| Crystal | Case | Method | Sb 5p character of the excess-electron orbital in the relaxed anion [%] | Cl 3p character of the excess-electron orbital in the relaxed anion [%] | r_rms of the extra electron's orbital in the relaxed anion [Å] |
|---|---|---|---|---|---|
| gaseous SbCl3(NMe3) | name: trichloro(trimethylamine)antimony | ωB97M-V//ωB97X-D3(BJ) | 77 | 21 | 2.0 |